- Ni interstitial in a-ZrSiO₄, charge +1, Fermi level at mid-gap, mean over cells' lowest sites: PBEsol on r2SCAN geometries (remark: not checked against measurements; a learned potential made the glass) solution energy (against bulk Ni) 1.15 eV, solution energy (against a free Ni atom) -4.31 eV